Computed values

According to DFT (r2SCAN), tetragonal HfPd2Au [P4/mmm] has a (ρλ)_max (worst transport axis) of 20.3 ×10⁻¹⁶ Ω m².
At the r2SCAN+rVV10 level, triclinic C9H14O3 [P-1] shows a C44 of 4.7 GPa, a C55 of 6.7 GPa, a C66 of 6.9 GPa, a C14 of 0.3 GPa, a C15 of -5.3 GPa and a C16 of 4.6 GPa.
According to hybrid DFT (HSE06), orthorhombic Rb2Bi(IO3)5 [Aem2] has a calculated electronic band gap of 4.3 eV.
At the DFT (r2SCAN) level, orthorhombic Pd2Cu2Au7 [Immm] shows a mean Bader basin volume V_Bader of Pd of 15.1 Å^3, a mean Bader basin volume V_Bader of Cu of 11.1 Å^3 and a mean Bader basin volume V_Bader of Au of 18.7 Å^3.
At the r2SCAN+U level, CoCrTeO6 [P-31c] shows a mean Bader basin volume V_Bader of Co of 9.3 Å^3, a mean Bader basin volume V_Bader of Cr of 6.9 Å^3, a mean Bader basin volume V_Bader of Te of 8.5 Å^3 and a mean Bader basin volume V_Bader of O of 11.9 Å^3.
According to DFT (r2SCAN), orthorhombic Zr3Sn [Pmmn] has an unscreened free-carrier plasma energy ħω_p of 2.79 eV, a minimum unscreened plasma energy over polarizations of 2.60 eV, a lowest plasmon frequency of 15.89 eV, a solar absorptance αs (opaque) of 43 %, a visible light transmittance of a 10 nm film of 21 % and an energy width ΔE of the hyperbolic window of 0.00 eV.
At the DFT (r2SCAN) level, monoclinic La6Ru2Ir [C2/m] shows an atomization energy per atom with SOC of 4.97 eV/atom.
According to r2SCAN+U shifted to the HSE06 gap, triclinic Fe10O11 [P-1] has a long-wavelength refractive index of 2.36, an electronic dielectric constant of 5.58, a refractive index at a wavelength of 589 nm of 2.35, a birefringence in the long-wavelength limit of 0.198, a double refraction for 589 nm light of 0.274 and a threshold energy for direct absorption of 1 per micrometer of 1.42 eV.
According to DFT (r2SCAN), hexagonal Y2Pd6Sb3 [P-62m] has a Sb 5p orbital occupancy per atom of 3.5 and an occupied Sb 5p band center relative to the Fermi level of -4.09 eV.
At the r2SCAN+rVV10 level, monoclinic RbKNaBP2 [C2/m] shows a Rb 4p orbital occupancy per atom of 6.0, a mean energy of the filled rubidium 4p states measured from the valence band edge of -11.64 eV, a K 3p orbital occupancy per atom of 6.0, a mean energy of the filled potassium 3p states measured from the valence band edge of -14.05 eV, a B 2p orbital occupancy per atom of 2.5 and a P 3p orbital occupancy per atom of 4.2.
At the DFT (r2SCAN) level, rhombohedral CeSc3Ru3 [R3m] shows an absorptive part of the interband relative permittivity at 0.5 eV of 25, an absorptive part of the interband relative permittivity at 0.75 eV of 31, an absorptive part of the interband relative permittivity at 1 eV of 32, an absorptive part of the interband relative permittivity at 1.25 eV of 29, an absorptive part of the interband relative permittivity at 1.5 eV of 25 and an absorptive part of the interband relative permittivity at 2 eV of 27.
According to DFT (r2SCAN), rhombohedral MnFe6Co [R-3m] has an electronic DOS at the Fermi energy of 0.44 per eV per atom.
According to DFT (r2SCAN), monoclinic LiLaO2 [P21/c] has an E(VB) − E(VB−1) of 0.00 eV.
According to DFT (r2SCAN), orthorhombic Yb2RuB6 [Pbam] has a partial DOS of Yb 5d states at EF per eV and Yb atom of 0.18, a partial DOS of Yb 4f states at EF per eV and Yb atom of 2.84, a partial DOS of Ru 4d states at EF per eV and Ru atom of 0.34 and a partial DOS of B 2p states at EF per eV and B atom of 0.088.
According to DFT (r2SCAN), V3Mo2Al [P4/mmm] has a V 3d orbital occupancy per atom of 3.9, an occupied V 3d band center relative to the Fermi level of -1.82 eV, a Mo 4d orbital occupancy per atom of 5.4, an occupied Mo 4d band center relative to the Fermi level of -2.32 eV, an Al 3p orbital occupancy per atom of 2.5 and an occupied Al 3p band center relative to the Fermi level of -3.08 eV.
According to DFT (r2SCAN), Cu2AuGaS4 [I-42m] has a shear modulus of 14.5 GPa, a modulus of elasticity in tension of 41.3 GPa, a transverse contraction ratio of 0.42, a density of 5.67 g/cm3, a bulk modulus −V(∂P/∂V) of 85.0 GPa and a universal anisotropy index A^U of 7.6.
According to DFT (r2SCAN), cubic NiPdZnGa [F-43m] has a R(450 nm) of 46 %, a R(550 nm) of 41 %, a R(633 nm) of 54 % and a R(650 nm) of 58 %.
According to r2SCAN shifted to the HSE06 gap, orthorhombic AlF3 [Cmmm] has a long-wavelength refractive index of 1.33, an electronic dielectric constant of 1.76, a refractive index at a wavelength of 589 nm of 1.33, a birefringence in the long-wavelength limit of 0.009, a double refraction for 589 nm light of 0.009 and a reciprocal dispersive power of 150. Experimentally, AlF3 (R-3c) has a refractive index of 1.376.
At the r2SCAN shifted to the HSE06 gap + SOC level, BiZn2O2(PO4) [Pnma] shows a real part of the refractive index for E ∥ a at 589 nm of 1.91, a refractive index nb at 589 nm of 2.00 and a c-axis refractive index at 589 nm of 1.98.
At the DFT (r2SCAN) level, orthorhombic ScFe2GeC [Cmcm] shows a Sc-site Vzz of 2.73 ×10²¹ V/m², an asymmetry parameter η of the Sc EFG tensor of 0.08, an absolute value of the nuclear quadrupole coupling constant of scandium of 14.5 MHz, a Sc NQR frequency ν_NQR (highest line) of 3.11 MHz, a Fe-site Vzz of 3.18 ×10²¹ V/m² and an asymmetry parameter η of the Fe EFG tensor of 0.99.
At the r2SCAN + SOC level, K2AlF5 [P4/mmm] shows a spin-splitting energy ΔE (VB) of 0.00 meV, a valence-band linear Rashba/Dresselhaus spin-splitting coefficient of 0.00 eV Å, a conduction band spin-splitting energy of 0.00 meV and a conduction band spin splitting parameter αc of 0.00 eV Å.
According to r2SCAN+rVV10, monoclinic TeAt3 [C2/m] has a cell volume per atom of 46 Å³/atom.
At the r2SCAN+rVV10 level, monoclinic Rb2AcSbTe4 [P2/m] shows an electron DOS effective mass of 0.38 m_e, an effective DOS Nc (T = 300 K) of 5.8e+18 per cm³, an energy difference between the first and second conduction bands of 0.92 eV, an effective hole mass of 1.3 m_e, a hole density-of-states effective mass of 4.2 m_e and an effective DOS Nv (T = 300 K) of 2.1e+20 per cm³.
According to hybrid DFT (HSE06), monoclinic CsBaAs3 [C2/m] has a calculated smallest direct band-gap energy Eg,dir of 1.16 eV and a calculated Eg^SOC of 1.07 eV.